Calculations on an I atom (bonded to Hf; accepting an H bond from N; one of 3 alike) of intact adsorbed HfI4 on a-Si2N2O carrying 1.7 NH2, 3.4 OH and 3.4 NH groups per square nanometre (adsorption density 0.85 nm⁻²) with r²SCAN ΔSCF on r²SCAN+rVV10 geometries (remark: its lab check passed, but had no case like this; one small patch, and a learned potential made the glass; the surface is metastable, as it has a lower form; a bond of the surface opens) yield an E_B(I 3d5/2) (adsorbate-free surface E_vac = 0, calibrated to one experimental line) of 623.78 eV.
Calculations on an I atom (in H2ISi; bonded to Si) of reacted SiH2I2 (split into FH2ISi (with F from the slab, with no bond to the surface) and I (on Si)) on silicon (100) surface in the 2×1 reconstruction with one fluorine atom bonded to each dimer atom (adsorption density 0.85 nm⁻²) with PBEsol ΔSCF on r²SCAN+rVV10 geometries (remark: its lab check passed, but had no case like this; other products may be lower) yield an E_B(I 3d5/2) (adsorbate-free surface E_vac = 0, calibrated to one experimental line) of 625.99 eV.